Simulation summary

formula & space group & case & functional & AMSET input longitudinal modulus [GPa] \\
\hline
Cd$_{5}$TeS$_{4}$ & No. 82 & temperature: 600, bands: hse06, carriers: electrons, doping: 19 & strained cells' stresses (r2SCAN+rVV10) & 79 \\
Sc$_{2}$TeS$_{2}$ & No. 71 & - & strained cells' stresses (r2SCAN+rVV10) & 103 \\
germanium disulfide (GeS$_{2}$) & No. 137 & temperature: 300, carriers: holes, doping: 19 & strained cells' stresses (r2SCAN+rVV10) & 60 \\
LiZn$_{2}$F$_{5}$ & No. 15 & temperature: 900, bands: hse06, carriers: electrons, doping: 19 & strained cells' stresses (r2SCAN) & 111 \\
Sc$_{2}$WO$_{6}$ & No. 136 & - & strained cells' stresses (r2SCAN) & 327 \\
In$_{4}$Sb$_{2}$S$_{9}$ & No. 165 & - & strained cells' stresses (r2SCAN) & 109 \\
chalcopyrite copper aluminum disulfide & No. 122 & - & strained cells' stresses (r2SCAN) & 139 \\
wurtzite cadmium sulfide & No. 186 & temperature: 600, bands: hse06, carriers: electrons, doping: 19 & strained cells' stresses (r2SCAN+rVV10) & 84 \\